DFT results

Q: What does r2SCAN+rVV10 give for Sn6As5P (Cm) (remark: doubtful: the gap is so narrow that the bands may be inverted)?
A: The directional harmonic mean hole mass ⟨1/mh*⟩⁻¹ is 0.164 m_e.

Q: What does r2SCAN meta-GGA give for SrCaZnTeO6 (Cm) (remark: doubtful)?
A: The directional harmonic mean hole mass ⟨1/mh*⟩⁻¹ is 1.292 m_e.

Q: What does WC give for ZnBr3 (C2)?
A: The directional harmonic mean hole mass ⟨1/mh*⟩⁻¹ is 1.919 m_e.

Q: What does EV93 give for YAgTe2 (P-3m1)?
A: The directional harmonic mean hole mass ⟨1/mh*⟩⁻¹ is 0.259 m_e.

Task: estimate the DFT (PBEsol) result for ZnSiO3 (P-1) (remark: doubtful).
Answer: directional harmonic mean hole mass ⟨1/mh*⟩⁻¹ 2.208 m_e

Task: estimate the HISS result for CuHg2AlSe4 (I-42m).
Answer: directional harmonic mean hole mass ⟨1/mh*⟩⁻¹ 0.253 m_e

Task: estimate the r2SCAN meta-GGA result for CdZn6Se7 (R3m).
Answer: directional harmonic mean hole mass ⟨1/mh*⟩⁻¹ 0.442 m_e

Task: estimate the r2SCAN meta-GGA result for Ca2PtO4 (Cmmm) (remark: doubtful).
Answer: directional harmonic mean hole mass ⟨1/mh*⟩⁻¹ 1.731 m_e

Task: estimate the rVV10 result for N4I3BrCl4 (P-1) (remark: doubtful).
Answer: directional harmonic mean hole mass ⟨1/mh*⟩⁻¹ 1.145 m_e

Q: What does r2SCAN+rVV10 give for ZnNi2V2O8 (Cmce)?
A: The directional harmonic mean hole mass ⟨1/mh*⟩⁻¹ is 1.794 m_e, the largest on-site spin moment is 1.640 Bohr magnetons and the mixing energy relative to Zn3V2O8 and Ni3V2O8 in the Cmce structure is 1.120 meV/atom.

Task: estimate the mBJ result for Sr2Mg2SiGe (Pmc21).
Answer: directional harmonic mean hole mass ⟨1/mh*⟩⁻¹ 0.292 m_e

Q: What does MGGAC give for Pb5HgS6 (P-3m1)?
A: The directional harmonic mean hole mass ⟨1/mh*⟩⁻¹ is 0.274 m_e.

Q: What does rev-vdW-DF2 give for HgSiSbH (P3m1) (remark: doubtful)?
A: The directional harmonic mean hole mass ⟨1/mh*⟩⁻¹ is 0.223 m_e.

Task: estimate the r2SCAN meta-GGA result for HfVI6 (P-31m) (remark: not the ground state).
Answer: directional harmonic mean hole mass ⟨1/mh*⟩⁻¹ 1.633 m_e and largest on-site spin moment 2.670 Bohr magnetons

Q: What does rev-vdW-DF2 give for K2PbBr4 (C2/m) (remark: doubtful: it relaxed to a cell whose proportions differ from the given one's by over 8%)?
A: The directional harmonic mean hole mass ⟨1/mh*⟩⁻¹ is 1.425 m_e, the Voigt–Reuss–Hill shear modulus is 6.52 GPa, the Hill-averaged Young's modulus is 16.79 GPa, the Voigt-Reuss-Hill Poisson ratio ν_VRH is 0.288 and the polycrystalline longitudinal sound velocity is 2.329 km s⁻¹.

Task: estimate the r2SCAN meta-GGA result for KLi2SbSeS3 (Cm).
Answer: directional harmonic mean hole mass ⟨1/mh*⟩⁻¹ 1.577 m_e, highest phonon frequency at q = 0 for the cell used in the calculation 379.1 cm^-1 and mixing energy relative to KLi2SbSe4 and KLi2SbS4 in the I-42m structure 2.671 meV/atom